Calculated properties

[rev-vdW-DF2//r2SCAN+rVV10] CO2 adsorbed on Ge(100)-(2×1), with one H on each dimer atom, coverage 0.78 per nm², intact (remark: not checked against measurements): electronic adsorption energy ΔE_ads, exothermic negative = -0.15 eV
[r2SCAN+rVV10] CoCp(CO)2 adsorbed on bare GaN(10-10), molecular adsorbate, areal density 1.01 nm⁻² (remark: not checked against measurements): electronic adsorption energy ΔE_ads, exothermic negative = -2.85 eV
[r2SCAN+rVV10//rev-vdW-DF2] CH3CH2I adsorbed on Ru(0001) precovered with 1,5-cyclooctadiene at 1.3 molecules per nm², 1.59 nm² cell, cod: 1,5-cyclooctadiene (remark: the same calculation in rev-vdW-DF2 missed its lab check on clean surfaces): adsorbate binding energy (negative = attractive) = -1.40 eV
[r2SCAN+rVV10//rev-vdW-DF2] AlCl3* on Al-terminated Al3Ti(110) precovered by N(CH3)2* at 3.6 nm⁻², 1.4 nm² surface supercell (remark: the same calculation in rev-vdW-DF2 missed its lab check on clean surfaces): adsorbate binding energy (negative = attractive) = -1.92 eV, E_ads − E_ads(clean surface), positive if weaker = 0.22 eV
[r2SCAN+rVV10] ZnEt2 adsorbed on amorphous Ta2O5 with 4.7 OH per nm², coverage 0.79 per nm², intact (remark: not checked against measurements; one small patch, and a learned potential made the glass; the surface is metastable, as it has a lower form): electronic adsorption energy ΔE_ads, exothermic negative = -0.99 eV
[RPBE//rev-vdW-DF2] CH3 adsorbed on Al-terminated θ-CuAl2(001) precovered with 3.8 (Cp) per nm², 1.83 nm² cell (remark: the same calculation in rev-vdW-DF2 missed its lab check on clean surfaces; the surface itself rearranges; the search may have missed a lower arrangement of the layer): adsorbate binding energy (negative = attractive) = -1.22 eV
[rev-vdW-DF2] adsorbed HCOOH on Mo(110) with preadsorbed (CH3)3CN at 1.7 per nm², 1.75 nm² surface supercell (remark: this method missed its lab check on clean surfaces): adsorbate binding energy (negative = attractive) = -1.74 eV
[r2SCAN+rVV10] MgCp2 adsorbed on bare Al(111), coverage 0.91 per nm², intact (remark: this method missed its lab check): electronic adsorption energy ΔE_ads, exothermic negative = -0.56 eV
[RPBE-D3//r2SCAN+rVV10] Sn(NMe2)4 adsorbed on α-cristobalite SiO2(101) with 4.9 F per nm², molecular adsorbate, areal density 0.61 nm⁻² (remark: not checked against measurements): electronic adsorption energy ΔE_ads, exothermic negative = -0.56 eV
[RPBE-D3//r2SCAN+rVV10] AsH3 adsorbed on bare monoclinic HfO2(001), coverage 0.95 per nm², intact (remark: not checked against measurements; the surface is metastable, as it has a lower form): electronic adsorption energy ΔE_ads, exothermic negative = -0.60 eV
[r2SCAN+rVV10] clean GaAs(110) with adsorbed Si2H6, molecular adsorbate, areal density 0.74 nm⁻² (remark: this method missed its lab check): electronic adsorption energy ΔE_ads, exothermic negative = -0.62 eV
[RPBE-D3//r2SCAN+rVV10] NO on hydroxylated wz-ZnO(0001) with 5.6 nm⁻² bridging OH, molecular adsorbate, areal density 0.92 nm⁻² (remark: not checked against measurements; a self-trapped state could be lower; the gap nearly closes, so it's sensitive to the cell and method; the slab has an unscreened polarization field; a bond of the surface opens): electronic adsorption energy ΔE_ads, exothermic negative = -0.63 eV